We ran ωB97M-V//r²SCAN+rVV10 on NF3 on mono-H-terminated Si(100)-(2×1), both dimer atoms carrying one H each (coverage 0.85 per nm², reacted: split into NF (on Si) and 2 × F (on Si), 2 F-N bonds opened) (remark: not checked against measurements; other products may be lower) and found that its reactive adsorption energy from the gas (negative if exothermic) is -7.43 eV.
When MoF6 adsorbed on fluorinated monoclinic HfO2(001), with 7.6 bridging F per nm² (coverage 0.95 per nm², reacted: split into MoF5 (on Hf and O) and F (on Hf), 1 Mo-F bond opened) is calculated with rev-vdW-DF2//r²SCAN+rVV10 (remark: not checked against measurements; one of several forms of this termination; the surface is metastable, as it has a lower form; other products may be lower), the reactive adsorption energy from the gas (negative if exothermic) is -1.46 eV.
We ran rev-vdW-DF2//r²SCAN+rVV10 on SiH3 adsorbed on the α-cristobalite SiO2 (101) surface with 2.4 OSiMe3 nm⁻² and 2.4 OH nm⁻² (coverage 0.61 per nm², reacted: split into SiCH5 (with CH3 from the surface, unbound) and H (on Si), 1 Si-H bond opened) (remark: not checked against measurements; one of several forms of this termination; other products may be lower) and found that its reactive adsorption energy from the gas (negative if exothermic) is -0.22 eV.
We ran r²SCAN+rVV10 on GaEt3 adsorbed on bare α-Al2O3(0001) (coverage 0.73 per nm², reacted: split into GaC4H10 (on Al and O) and C2H5 (on Al), 1 Ga-C bond opened) (remark: not checked against measurements; other products may be lower) and found that its reactive adsorption energy from the gas (negative if exothermic) is -2.82 eV.